* Hf5Al2N3 (#166), neutral Al vacancy, simulation box of 40 atoms: DFT (r2SCAN) mean density of states in a window of roughly ±0.4 eV centred on EF 0.394 states/eV per atom